| crystal | symmetry | system | functional | remark | result |
|---|---|---|---|---|---|
| bare Mo(110) slab | - | surface Mo atom (bonded to 10 Mo, and to Br of the adsorbate; level with the adsorbate-free surface's top heavy atom; one of 2 alike) beside intact adsorbed HBr, adsorbed at a surface density of 0.89 × 10¹⁴ per cm² | r2SCAN ΔSCF on r2SCAN+rVV10 geometries | at best metastable, as a reacted form is lower | Mo 3d5/2 BE (vs. E<sub>F</sub>, one-point calibration to experiment) 227.73 eV; ΔE<sub>B</sub>(Mo 3d5/2) relative to the substrate line -0.17 eV; Mo 3d5/2 core-level shift excluding final-state screening, relative to the same line of the substrate -0.03 eV; final-state relaxation term in BE(Mo 3d5/2) − BE(substrate Mo 3d5/2) -0.14 eV |
| MgO | Fm-3m | Li on Mg's site, charge -1, no free-carrier scattering, 1e20 defects/cm³ | HSE06 (partly with r2SCAN force constants) + T-matrix and Boltzmann transport | the same calculation in r2SCAN missed its lab check on dopants that give free carriers; the defect's scattering is probably a little low | lattice thermal conductivity at 300 K with defect scattering from force-constant changes only 48.2 W/m-K |
| Hf-doped Ru(10-10) (one substitutional dopant, site 0.7 Å below the surface) | - | - | BEEF-vdW on rescaled rev-vdW-DF2 geometries | the same calculation in rev-vdW-DF2 missed its lab check on pure metals | substitutional energy of Hf at the Ru site (μ_Hf and μ_Ru from the pure solids) -1.52 eV; segregation energy ΔE<sub>seg</sub> referenced to a like site 4.6 Å beneath the surface (negative values favour this site) -0.76 eV |
| anatase TiO<sub>2</sub> | - | substitutional F impurity at the O site adjacent to a substitutional Al impurity at the Ti site, charge 0, atom: Ti with 5 O at 1.83 to 1.98 Å and 1 F at 2.09 Å, 2.1 Å from the defect | PBEsol ΔSCF on r2SCAN geometries | such values missed their lab check, which had only other elements | ΔE<sub>B</sub>(Ti 2p) relative to the perfect crystal 0.01 eV |